DFT results

Crystal	Symmetry	System	Method	Calculated band gap [eV]
monoclinic SnGeSi	Cm	(010) surface plane, 4.2 Å thick hydrogen-passivated film	DFT-HSE06	2.55